Simulation summary

3C-SiC in F-43m, substitutional B impurity at the C site adjacent to a substitutional B impurity at the C site, 3C polytype, charge +1, spin 1/2, about Cs symmetry, nucleus: Si with 3 C at 1.86 to 1.90 Å and 1 B at 2.14 Å, 2.14 Å from the atom with the most spin, mean of 2 alike by DD-PBE0 on HSE06 geometries (remark: probably depends on the cell's size; the isotropic part lacks core polarization) → ²⁹Si Fermi contact term -2.64 MHz, b(²⁹Si) (A∥ = a + 2b) -4.72 MHz